hybrid DFT (HSE06) predicts that the complex formed by H in an interstitial position and a Mg-for-Ti substitution in anatase TiO2 (I41/amd, tetragonal) (charge 0, spin 1/2, about Cs symmetry, nucleus: Ti with 6 O at 1.84 to 2.06 Å, 2.06 Å from the atom with the most spin, the higher in isotropic coupling's size of 2 such) (remark: this charge is never the stable one) has an isotropic ⁴⁷Ti hyperfine coupling a of 3.38 MHz, an axial ⁴⁷Ti hyperfine coupling b (A∥ = a + 2b) of -0.19 MHz, a quadrupole coupling eQVzz/h of ⁴⁷Ti of 16.0 MHz, a field-gradient asymmetry η of 0.54, a net spin on the atom (in its Voronoi cell) of -0.023 electrons and a net s spin on the atom (in its PAW sphere) of -0.001 electrons.